compound, symmetry, system, method, surface energy [J/m²]
La2Ir2O7, Fd-3m, (111) surface, r2SCAN meta-GGA, 1.14
indium gallium aluminum arsenide In₅Ga₂AlAs₈, #81, (102)-oriented surface, r2SCAN meta-GGA, 0.63